DFT results

Compound; Space group; Theory; Result
Ag3Hf2F14; P-1; r2SCAN; "effective mass of electrons at an angle of 36° to the normal of the (100) plane 1.8 mₑ; electron effective mass at 36° from the b axis 12 mₑ; effective electron mass along c* 44 mₑ"
Cs2Th(NO3)6; P21/c, no. 14; r2SCAN; "effective mass of electrons at an angle of 15° to the normal of the (100) plane 17 mₑ; electron effective mass along the b axis 22 mₑ"
Sr2ThZrN4; P2/m; r2SCAN; "electron mass 6° off the a-axis 0.30 mₑ; m_e* (6° from c*) 0.38 mₑ; electron effective mass along the b axis 0.44 mₑ"
Gd3InO6; R-3, no. 148; r2SCAN; "electron mass m* in the basal (ab) plane 0.48 mₑ; electron effective mass m_e* along the c direction 0.56 mₑ"
Rb2SrU2S7; I4/mmm; r2SCAN+rVV10; electron mass m* in the basal (ab) plane 4.7 mₑ
ZnMoN2; P63/mmc; r2SCAN; "electron mass m* in the basal (ab) plane 0.62 mₑ; electron effective mass m_e* along the c direction 0.45 mₑ"
Sr3CeS7; Imm2; r2SCAN+rVV10; "a-axis electron effective mass 11 mₑ; electron effective mass m_e* along the c direction 42 mₑ"
YPuBr6; C2, no. 5; r2SCAN+rVV10; electron effective mass along the b axis 32 mₑ
TaO2(OH); P1; r2SCAN; "effective mass of electrons in the [011] direction 0.49 mₑ; effective mass of electrons in the [110] direction 0.76 mₑ; effective mass of electrons in the [101] direction 13 mₑ"
AgNpH2Cl8; P-1, no. 2; r2SCAN+rVV10; "electron effective mass m_e* along the c direction 1.4 mₑ; effective mass of electrons in the [110] direction 13 mₑ"
RbNaF2; P4/nmm, no. 129; r2SCAN; "electron mass m* in the basal (ab) plane 0.51 mₑ; electron effective mass m_e* along the c direction 0.54 mₑ"
Sr2BiSbO6; P21/c, no. 14; r2SCAN; "electron effective mass along the b axis 0.40 mₑ; effective electron mass at 14° to the c direction 0.49 mₑ; effective mass of electrons at an angle of 14° to the normal of the (100) plane 0.57 mₑ"
La3TiSe6; Cmc21; r2SCAN+rVV10; "electron effective mass m_e* along the c direction 1.9 mₑ; electron effective mass along the b axis 6.4 mₑ; a-axis electron effective mass 7.9 mₑ"
K2NiF4-type Rb2ZnF4; -; r2SCAN; "electron mass m* in the basal (ab) plane 0.49 mₑ; electron effective mass m_e* along the c direction 0.50 mₑ"
Ca3Be2TiSi2As6O20; P-3c1, no. 165; r2SCAN; electron effective mass m_e* along the c direction 28 mₑ
Cu2MgSe2; R-3m; r2SCAN; "electron mass m* in the basal (ab) plane 0.10 mₑ; electron effective mass m_e* along the c direction 0.12 mₑ"
Na4SrBr6; Cmcm; r2SCAN+rVV10; "a-axis electron effective mass 0.31 mₑ; electron effective mass m_e* along the c direction 0.34 mₑ; electron effective mass along the b axis 0.37 mₑ"
CsBiMnSe3; Cmcm; r2SCAN+rVV10; "electron effective mass m_e* along the c direction 0.092 mₑ; a-axis electron effective mass 9.4 mₑ; electron effective mass along the b axis 20 mₑ"
CsTl(SO4)2; P-3, no. 147; r2SCAN; "electron mass m* in the basal (ab) plane 1.6 mₑ; electron effective mass m_e* along the c direction 3.5 mₑ"
Na3SbO(PO4)2; P212121, no. 19; r2SCAN; "a-axis electron effective mass 0.55 mₑ; electron effective mass along the b axis 1.2 mₑ; electron effective mass m_e* along the c direction 1.4 mₑ"
CdZnGeSe4; I-4, no. 82; r2SCAN+rVV10; "electron mass m* in the basal (ab) plane 0.17 mₑ; electron effective mass m_e* along the c direction 0.18 mₑ"
BaMn2O3; Immm, no. 71; r2SCAN+U; "a-axis electron effective mass 0.43 mₑ; electron effective mass along the b axis 0.48 mₑ; electron effective mass m_e* along the c direction 0.49 mₑ"
SrLaTa2O3N3; P1, no. 1; r2SCAN; "effective electron mass at 20° to the [110] direction 0.35 mₑ; effective electron mass at 20° to the [1−10] direction 0.52 mₑ; effective electron mass along c* 10 mₑ"
SmV2O6(IO3); Pbcm, no. 57; r2SCAN; "electron effective mass m_e* along the c direction 1.8 mₑ; a-axis electron effective mass 34 mₑ"